Simulation summary

r2SCAN+U+rVV10 predicts that Mg3NiO4 (I4/mmm) has a G of 131 GPa and an elastic modulus (E) of 316 GPa.
r²SCAN gives MgRhGa (P-3m1) a ΔEf of -0.5 eV/atom.
Slack's formula on r2SCAN's elastic constants gives Pt6AsS11 (P2/m) a κ_lat at 300 K from Slack's equation of 0.9 W/m·K.
HSE06 predicts that diindium pentatelluride(I) (Cc) has a calculated minimum direct energy gap of 1.64 eV.
r2SCAN+rVV10 gives Mg2GeP2Se (I-4m2) a mean atomic volume of 23 A^3/atom.
HSE06 gives Li2BiSbS4 (R-3m) a calculated minimum direct energy gap of 1.62 eV.
Boltzmann equation in PET-MAD, on a structure that the potential relaxed and DFT didn't predicts that TlBaLaSc2S6 (Cc) (temperature: 300) has a MLIP-BTE ⟨κ_lat⟩ at 300 K of 0.59 W/m·K, a largest eigenvalue of the κl tensor at 300 K (MLIP + BTE) of 0.86 W/m·K, a lattice contribution to the thermal conductivity at 300 K, minimized over direction (Boltzmann equation, ML interatomic potential) of 0.40 W/m·K, a κph anisotropy ratio (max/min, 300 K, MLFF + BTE) of 2.16, an average lattice thermal conductivity without isotope scattering at 300 K from the Boltzmann transport equation with a machine-learned interatomic potential of 0.59 W/m·K and a mean frequency-normalised phonon linewidth at 300 K from MLIP-based Boltzmann transport of 5.99 %.
r2SCAN with the gap of HSE06, with independent particles gives wurtzite indium antimonide an extinction coefficient k of the film at 365 nm of 2.95 and a n (film, λ = 365 nm) of 3.68.
r²SCAN gives LaLu(BO3)2 (P-1) a bulk modulus B of 100 GPa.
r²SCAN predicts that Ti3Be7Si2 (Cm) has a magnetization M of 0.0 Bohr magnetons per atom.
r2SCAN, of the electrons alone, at long wavelengths predicts that NaAgIn2O4 (P6_3/mmc) has a linear birefringence of 0.184 and a refractive index of 2.085.
a learned potential, harmonic, on a structure that the potential relaxed and DFT didn't gives CrNbO4 (chromium niobate) (P2/c) a minimum optical mode frequency at Γ from a machine-learning force field (MLFF, imaginary modes negative) of 138 1/cm, a maximum phonon frequency at Γ from a machine-learned interatomic potential (no NAC) of 822 1/cm, a minimum phonon frequency over cell-doubling q-points with a machine-learned interatomic potential (negative values denote imaginary frequencies) of 65 1/cm, a largest imaginary phonon frequency from a machine-learning potential (given as negative, 0 if none) of 0 1/cm, a maximum phonon frequency (machine-learning potential) of 848 1/cm and a mean phonon frequency ⟨ω⟩ (MLIP) of 408 1/cm.
HSE06 predicts that Cs3Bi2Sb5 (P4_1) has a calculated minimum direct energy gap of 1.46 eV.
r²SCAN predicts that Ti4Si2N7 (P-3m1) has a minimum plasma energy over polarizations of 0.14 eV, a middle principal plasma frequency normalised by the highest of 1, a solar-weighted absorptance of a planar surface of 45 %, a visible light transmittance of a film 200 nm thick of 9 %, a localized surface plasmon resonance quality factor −ε1/ε2 at 555 nm of 0.00 and a 555 nm reflectivity of 7 %.
HSE06 predicts that CuGaSnTe4 (I-4) has a calculated minimum direct energy gap of 1.18 eV, a volumetric mass density of 5.72 g/cc and an energy relative to the most stable decomposition products of 6 meV/atom.
r²SCAN predicts that LaCeAl2O6 (R32) has a first-step mass uptake from ice of 3.4 %.